DFT results

a-InGaZnO$_{4}$ (low density, 4.75 g/cc), In atom (neighbours O at 2.08, 2.09, 2.10, 2.20 and 2.27 Å; nearest metal Zn at 3.04 Å; 4.8 Å from the defect) at an O vacancy holding one H (charge 0; as H on metal; the missing O was bonded to 2 In and 1 Ga; nearest metals Ga at 1.8 Å, In at 2.3 Å, Zn at 2.9 Å, In at 3.0 Å and Ga at 3.1 Å) | r²SCAN (remark: a learned potential made the glass; this form is never the stable one in HSE06) | s-channel spin population in the atom's projector augmented-wave sphere 0.007 electrons | p component of the local spin magnetization in the PAW sphere 0.003 electrons | l = 2 spin population in the atom's PAW augmentation sphere 0.000 electrons